First-principles data

Calculations on the SrZrO₃(001) (Pnma)/CuInSe₂(110) (I4̄2d) interface with r2SCAN+rVV10 yield an ideal work of separation (W_sep) of 1.03 J m-2, a shortest distance across the interface of 1.94 angstrom and an interface dipole (ID) of -1.04 eV.